DFT (PBE) gives PdPtSi2 in P21/m (remark: doubtful: the k-mesh, or the interpolation on it, may be too coarse) an electronic DOS in a window of about ±0.2 eV centered on the Fermi energy of 0.235 states/eV per atom.

revPBE predicts that niobium phosphide (NbP) in P6_3/mmc, no. 194 (hexagonal wurtzite as starting point) (remark: doubtful) has an electronic DOS in a window of about ±0.2 eV centered on the Fermi energy of 0.521 states/eV per atom and an avg. Fermi velocity v_F of 4.201 10⁵ m/s.

DFT (PBE) predicts that Al3Cu2Pt in P4/mmm, no. 123 has an electronic DOS in a window of about ±0.2 eV centered on the Fermi energy of 0.264 states/eV per atom.

PBE+D3(BJ) predicts that 1T'-tantalum ditelluride (ε_[100] = -4.5%, uniaxial) has an electronic DOS in a window of about ±0.2 eV centered on the Fermi energy of 0.348 states/eV per atom, a strain-induced change in total energy of 11.80 meV atom⁻¹ and a uniaxial tensile stress (negative in compression) of -3.574 GPa.

PW91 gives Mo2HfCN2 in P3m1, no. 156 an electronic DOS in a window of about ±0.2 eV centered on the Fermi energy of 0.513 states/eV per atom.

TPSS gives AlFeLa2O6 in R-3, no. 148 (ε_[0001] = -4.5%, uniaxial) an electronic DOS in a window of about ±0.2 eV centered on the Fermi energy of 0.469 states/eV per atom, a spin polarisation near the Fermi level of -100 % and a maximum local spin moment of 0.866 Bohr magnetons.

DFT (PBEsol) gives chromium monoboride (CrB) in Cmcm, no. 63 (+2% strain along [010], no Poisson relaxation) an electronic DOS in a window of about ±0.2 eV centered on the Fermi energy of 0.686 states/eV per atom, an avg. Fermi velocity v_F of 3.331 10⁵ m/s, a strain-induced change in total energy of 6.078 meV atom⁻¹ and a uniaxial tensile stress (negative in compression) of 11.77 GPa.

DFT (PBEsol) gives Cu in Fm-3m an electronic DOS in a window of about ±0.2 eV centered on the Fermi energy of 0.298 states/eV per atom and an avg. Fermi velocity v_F of 10.94 10⁵ m/s.